First-principles data

scheelite strontium tungsten oxide, uniaxial [110] strain of +1.5% / DFT (PBEsol) / cell volume per atom 14.6 Å³ per atom